C₉₆H₅₄ model of a-C:H at 36 at% H, one He atom by transition-state theory on PBE0-D3(BJ) on r2SCAN+rVV10 geometries (remark: not checked against measurements; the glass is a bond-switching model; uncertain by an order of magnitude or more; a real film may be far more permeable) => dilute-gas permeability at 25 °C (log10 of the value in mol/(m s Pa), median of 5 cells) -20.8, dilute-gas permeability at 200 °C (log10 of the value in mol/(m s Pa), median of 5 cells) -18.0, dilute-gas permeability at 400 °C (log10 of the value in mol/(m s Pa), median of 5 cells) -16.6
bond-switching model of amorphous SiO₂ at normal density, one CO molecule by transition-state theory on PBE0-D3(BJ) on r2SCAN+rVV10 geometries (remark: not checked against measurements; the glass is a bond-switching model; uncertain by an order of magnitude or more; a real film may be far more permeable) => dilute-gas permeability at 25 °C (log10 of the value in mol/(m s Pa), median of 5 cells) -28.8, dilute-gas permeability at 200 °C (log10 of the value in mol/(m s Pa), median of 5 cells) -24.0, dilute-gas permeability at 400 °C (log10 of the value in mol/(m s Pa), median of 5 cells) -21.4, dilute-gas permeability at 900 °C (log10 of the value in mol/(m s Pa), median of 5 cells) -18.8
porous organosilica glass (SiCOH) with Me/Si = 2/3 (simulation cell: Si₂₇C₁₈O₄₅H₅₄), one Ne atom, at the bottleneck in one periodic cell, closest contact 2.91 Å between Ne of the gas and H of the glass, opening centred 2.89 Å from the nearest atom of the undisturbed structure by transition-state theory on r2SCAN+rVV10 (remark: not checked against measurements; the glass is a bond-switching model; may be far too high, as there is hardly a barrier; a lower path may be missing; the top is approximate, as no saddle converged; uncertain by an order of magnitude or more; a real film may be far more permeable) => log10 permeability coefficient (mol m⁻¹ s⁻¹ Pa⁻¹) for that cell at 25 °C, dilute gas -11.4, log10 permeability coefficient (mol m⁻¹ s⁻¹ Pa⁻¹) for that cell at 200 °C, dilute gas -11.7, log10 permeability coefficient (mol m⁻¹ s⁻¹ Pa⁻¹) for that cell at 400 °C, dilute gas -11.8
amorphous hydrogenated silicon with 10 at.% hydrogen content (simulated as H₁₂Si₁₀₈), one CH4 molecule, at the bottleneck of one cell, 9-membered Si ring, centered 1.64 Å from the nearest atom of the unperturbed glass, shortest contact H–H 1.96 Å by transition-state theory on r2SCAN+rVV10 (remark: not checked against measurements; a learned potential made the glass; bonds of the glass change; a lower path may be missing; uncertain by an order of magnitude or more; a real film may be far more permeable) => log10 permeability coefficient (mol m⁻¹ s⁻¹ Pa⁻¹) for that cell at 25 °C, dilute gas -116.9, log10 permeability coefficient (mol m⁻¹ s⁻¹ Pa⁻¹) for that cell at 200 °C, dilute gas -79.4, log10 permeability coefficient (mol m⁻¹ s⁻¹ Pa⁻¹) for that cell at 400 °C, dilute gas -60.3
BPSG (Si₂₈B₆P₄O₇₅ model, Si:B:P = 14:3:2), one CO molecule by transition-state theory on PBE0-D3(BJ) on r2SCAN+rVV10 geometries (remark: not checked against measurements; the glass is a bond-switching model; uncertain by an order of magnitude or more; a real film may be far more permeable; in some cells what the saddle joins is unconfirmed, or the top is approximate, as no saddle converged) => dilute-gas permeability at 25 °C (log10 of the value in mol/(m s Pa), median of 5 cells) -29.7, dilute-gas permeability at 200 °C (log10 of the value in mol/(m s Pa), median of 5 cells) -24.4, dilute-gas permeability at 400 °C (log10 of the value in mol/(m s Pa), median of 5 cells) -21.6, dilute-gas permeability at 900 °C (log10 of the value in mol/(m s Pa), median of 5 cells) -18.7
amorphous SiO2 with one OH group to six Si (modelled as Si36O75H6), one H2O molecule by transition-state theory on rev-vdW-DF2 on r2SCAN+rVV10 geometries (remark: not checked against measurements; the glass is a bond-switching model; may hold only below about 10^1 Pa; uncertain by an order of magnitude or more; a real film may be far more permeable; in some cells a lower path may be missing) => dilute-gas permeability at 25 °C (log10 of the value in mol/(m s Pa), median of 5 cells) -21.9
a-SiOCN (11 at.% H, Si₄₀O₄₀N₁₈C₁₀H₁₄ supercell), one H2O molecule, at the bottleneck in one periodic cell, closest contact 2.18 Å between H of the gas and O of the glass, opening centred 3.09 Å from the nearest atom of the undisturbed structure by transition-state theory on r2SCAN+rVV10 (remark: not checked against measurements; the glass is a bond-switching model; for the intact gas, which may also react with the glass; the top is approximate, as no saddle converged; uncertain by an order of magnitude or more; a real film may be far more permeable) => log10 permeability coefficient (mol m⁻¹ s⁻¹ Pa⁻¹) for that cell at 200 °C, dilute gas -9.8, log10 permeability coefficient (mol m⁻¹ s⁻¹ Pa⁻¹) for that cell at 400 °C, dilute gas -11.0
amorphous HfSiO4, one H2O molecule, at one cell's bottleneck, centred 1.93 Å from the nearest atom of the undisturbed glass, closest contact H to O 1.71 Å by transition-state theory on r2SCAN+rVV10 (remark: not checked against measurements; a learned potential made the glass; for the intact gas, which may also react with the glass; the gas only turns or shifts at the saddle; the barrier is only a lower bound for its path; uncertain by an order of magnitude or more; a real film may be far more permeable) => log10 permeability coefficient (mol m⁻¹ s⁻¹ Pa⁻¹) for that cell at 200 °C, dilute gas -23.9, log10 permeability coefficient (mol m⁻¹ s⁻¹ Pa⁻¹) for that cell at 400 °C, dilute gas -21.6, log10 permeability coefficient (mol m⁻¹ s⁻¹ Pa⁻¹) for that cell at 900 °C, dilute gas -19.1
amorphous Al2SiO5, one triplet O2 molecule by transition-state theory on r2SCAN+rVV10 (remark: not checked against measurements; a learned potential made the glass; the search can miss sites where the gas takes an electron or reacts; uncertain by an order of magnitude or more; a real film may be far more permeable) => dilute-gas permeability at 25 °C (log10 of the value in mol/(m s Pa), median of 5 cells) -56.6, dilute-gas permeability at 200 °C (log10 of the value in mol/(m s Pa), median of 5 cells) -41.5, dilute-gas permeability at 400 °C (log10 of the value in mol/(m s Pa), median of 5 cells) -33.7, dilute-gas permeability at 900 °C (log10 of the value in mol/(m s Pa), median of 5 cells) -25.8
non-crystalline Si₄O₅N₂, one H2O molecule, at one supercell's bottleneck, ringed by 8 Si, 4 N and 4 O atoms and centred 1.59 Å from the nearest atom of the empty host, with a closest H–O contact of 1.38 Å by transition-state theory on r2SCAN+rVV10 (remark: not checked against measurements; a learned potential made the glass; may hold only below about 10^2 Pa; for the intact gas, which may also react with the glass; uncertain by an order of magnitude or more; a real film may be far more permeable) => log10 permeability coefficient (mol m⁻¹ s⁻¹ Pa⁻¹) for that cell at 25 °C, dilute gas -33.0
hydrogen-free a-SiOC containing 9 at.% carbon (Si₄₂C₁₀O₆₄ cell), one Kr atom, at one supercell's bottleneck, ringed by 6 Si, 1 C and 5 O atoms and centred 1.8 Å from the nearest atom of the empty host, with a closest Kr–O contact of 2.51 Å by transition-state theory on r2SCAN+rVV10 (remark: not checked against measurements; the glass is a bond-switching model; may hold only below about 10^4 Pa; uncertain by an order of magnitude or more; a real film may be far more permeable) => log10 permeability coefficient (mol m⁻¹ s⁻¹ Pa⁻¹) for that cell at 25 °C, dilute gas -84.8
amorphous SiOₓ with x = 1.5 (modelled as Si44O66), one H2O molecule by transition-state theory on PBE0-D3(BJ) on r2SCAN+rVV10 geometries (remark: not checked against measurements; the glass is a bond-switching model; may hold only below about 10^2 Pa; uncertain by an order of magnitude or more; a real film may be far more permeable) => dilute-gas permeability at 25 °C (log10 of the value in mol/(m s Pa), median of 5 cells) -22.6
Si₃₆F₈O₆₈ model of FSG (SiOF) containing 7 atom % F, one triplet O2 molecule, at the critical doorway of a single cell, a ring made of 7 Si and 7 O, centred 2.06 Å from the nearest atom in the unperturbed glass structure, O–O closest approach of 2.57 Å by transition-state theory on r2SCAN+rVV10 (remark: not checked against measurements; the glass is a bond-switching model; the search can miss sites where the gas takes an electron or reacts; uncertain by an order of magnitude or more; a real film may be far more permeable) => log10 permeability coefficient (mol m⁻¹ s⁻¹ Pa⁻¹) for that cell at 25 °C, dilute gas -22.1, log10 permeability coefficient (mol m⁻¹ s⁻¹ Pa⁻¹) for that cell at 200 °C, dilute gas -19.5, log10 permeability coefficient (mol m⁻¹ s⁻¹ Pa⁻¹) for that cell at 400 °C, dilute gas -18.2, log10 permeability coefficient (mol m⁻¹ s⁻¹ Pa⁻¹) for that cell at 900 °C, dilute gas -16.7
glassy phosphosilicate network of composition Si₃₂P₄O₇₄ with 0.125 P atoms per Si, one NH3 molecule by transition-state theory on r2SCAN+rVV10 (remark: not checked against measurements; the glass is a bond-switching model; may hold only below about 10^3 Pa; uncertain by an order of magnitude or more; a real film may be far more permeable; in some cells a lower path may be missing) => dilute-gas permeability at 25 °C (log10 of the value in mol/(m s Pa), median of 5 cells) -19.7
a-SiC:H with 42 at.% H (modeled as Si₄₀C₄₄H₆₀), one CH4 molecule, one amorphous cell, at the diffusion path's bottleneck, nearest atom 1.1 Å from its center in the gas-free matrix, minimum penetrant–matrix distance H–H 1.73 Å by transition-state theory on r2SCAN+rVV10 (remark: not checked against measurements; the glass is a bond-switching model; uncertain by an order of magnitude or more; a real film may be far more permeable) => log10 permeability coefficient (mol m⁻¹ s⁻¹ Pa⁻¹) for that cell at 25 °C, dilute gas -64.1, log10 permeability coefficient (mol m⁻¹ s⁻¹ Pa⁻¹) for that cell at 200 °C, dilute gas -46.2, log10 permeability coefficient (mol m⁻¹ s⁻¹ Pa⁻¹) for that cell at 400 °C, dilute gas -37.1
organosilica glass (SiCOH) with equimolar CH3 and Si (model composition Si₂₂C₂₂O₃₃H₆₆), one Xe atom by transition-state theory on r2SCAN on r2SCAN+rVV10 geometries (remark: not checked against measurements; the glass is a bond-switching model; uncertain by an order of magnitude or more; a real film may be far more permeable; in some cells what the saddle joins is unconfirmed, or the barrier is only a lower bound for its path, or one of the path's saddles is unconfirmed, so the barrier may be too low, or a lower path may be missing, or the top is approximate, as no saddle converged) => dilute-gas permeability at 25 °C (log10 of the value in mol/(m s Pa), median of 5 cells) -27.5, dilute-gas permeability at 200 °C (log10 of the value in mol/(m s Pa), median of 5 cells) -22.5, dilute-gas permeability at 400 °C (log10 of the value in mol/(m s Pa), median of 5 cells) -19.9